Within PBE0@PBE, a (001) slab of ordered Ge0.5Si0.5O2 [P-421m] (5.6 Å film) is found to have a conduction band minimum below the vacuum level of 4.1 eV.